formula, space group, theory, net magnetization [μB per atom]
Sn₂VSe₅Te, No. 156, r2SCAN+rVV10, 0.1
half-Heusler URhSb, -, BEEF-vdW, 0.7
Hg₅CrNi₂O₈, No. 123, HSE06, 0.4
ZrTa2Fe3, P4/mmm, r²SCAN, 0.4